compound, space group, functional, result, experimental value
rock-salt sodium fluoride, Fm-3m, DFT-PBE, GH 29.50 GPa; VRH Young's modulus 72.64 GPa; c11 91.52 GPa; c12 21.85 GPa; c44 26.39 GPa; highest phonon frequency at q = 0 for the cell used in the calculation 274.6 1/cm, "shear modulus = 30.7 GPa, Young's modulus = 77 GPa (cubic, polycrystal, 293 K), C11 = 97 GPa (NaCl type, single crystal, 300 K), C12 = 24.59 GPa (300 K), C44 = 28.1 GPa (cubic, single crystal, 298 K)"
AlIn3Sb4, P-43m, PET-OMAD-S (machine-learned potential), GH 21.80 GPa; VRH Young's modulus 55.74 GPa; highest phonon frequency at q = 0 for the cell used in the calculation 285.3 1/cm; enthalpy of mixing ΔH_mix from the F-43m end members AlSb and InSb 6.229 meV per atom; Poisson's ratio (Hill) 0.278; Vickers hardness (empirical model) 3.292 GPa, -